fluorine-terminated anatase TiO2(101) with 5.2 terminal and 5.2 bridging F atoms per square nanometre, Cl atom (in Cl2MoO2; bonded to Mo; one of 2 alike) of reacted MoO2Cl2 (turned into Cl2FMoO2 (with F from the slab, on F and Ti)), surface coverage 0.86 nm⁻²; r2SCAN+rVV10 (remark: other products may be lower); bond length Cl-Mo 2.26 Å; height above the adsorbate-free surface's top heavy atom 1.2 Å
bare hexagonal La2O3(0001), Cl atom (bonded to Mo, and to La of the surface) of intact adsorbed MoO2Cl2, coverage 0.83 per nm²; r2SCAN+rVV10; bond length Cl-Mo 2.45 Å; bond length Cl-La (to the surface) 2.98 Å; height above the adsorbate-free surface's top heavy atom 2.3 Å